- isolated neutral Li–Te diatomic system, lowest-energy state found, zero impact parameter, as a function of c.m. collision energy: scalar-relativistic ωB97M-V (remark: not checked against measurements) distance of closest approach at 1 eV 1.704 Å, distance of closest approach at 3 eV 1.573 Å, distance of closest approach at 10 eV 1.329 Å, distance of closest approach at 30 eV 1.045 Å, distance of closest approach at 100 eV 0.766 Å, distance of closest approach at 300 eV 0.542 Å